CsRb2NaF4 (Imm2) by SG4 (remark: doubtful) -> directional harmonic mean hole mass ⟨1/mh*⟩⁻¹ 4.380 m_e
Hf2Ru3Sn (P-3m1) by DFT-PBEsol (remark: doubtful: the gap is so narrow that the bands may be inverted) -> directional harmonic mean hole mass ⟨1/mh*⟩⁻¹ 0.133 m_e
PbZnCd2Se2Te2 (Cm) by DFT-r2SCAN -> directional harmonic mean hole mass ⟨1/mh*⟩⁻¹ 0.495 m_e, G_VRH 12.81 GPa, VRH-averaged elastic modulus E 34.38 GPa, highest zone-center phonon frequency of the computed cell 204.0 cm-1, mixing energy relative to PbCd3Se2Te2 and PbZn3Se2Te2 in the Cm structure -7.718 meV atom⁻¹, Poisson's ratio νH in the Hill approximation 0.342
MgBiS2Br (C2/m) by MS-B86bl -> directional harmonic mean hole mass ⟨1/mh*⟩⁻¹ 1.718 m_e
Rb2AuCl (R-3m) by DFT-r2SCAN -> directional harmonic mean hole mass ⟨1/mh*⟩⁻¹ 2.795 m_e
SiGeS2Se2 (Imma) by SOGGA (remark: doubtful) -> directional harmonic mean hole mass ⟨1/mh*⟩⁻¹ 1.065 m_e
K2Na2SSe (P4mm) by DFT-PBEsol (remark: doubtful) -> directional harmonic mean hole mass ⟨1/mh*⟩⁻¹ 1.366 m_e
CsKPdI3Cl (Pm) by DFT-r2SCAN (remark: doubtful) -> directional harmonic mean hole mass ⟨1/mh*⟩⁻¹ 1.965 m_e
Sn3NO4F3 (R3) by DFT-r2SCAN (remark: doubtful) -> directional harmonic mean hole mass ⟨1/mh*⟩⁻¹ 3.538 m_e
RbNa2TeF (P4/mmm) by DFT-r2SCAN -> directional harmonic mean hole mass ⟨1/mh*⟩⁻¹ 0.717 m_e
NaICl2 (P6_3/mmc) by r2SCAN+D3(BJ) -> directional harmonic mean hole mass ⟨1/mh*⟩⁻¹ 1.138 m_e
LaBi4AgS8 (R3m) by DFT-PBEsol -> directional harmonic mean hole mass ⟨1/mh*⟩⁻¹ 1.097 m_e, G_VRH 9.74 GPa, VRH-averaged elastic modulus E 27.39 GPa, c11 71.22 GPa, c12 47.52 GPa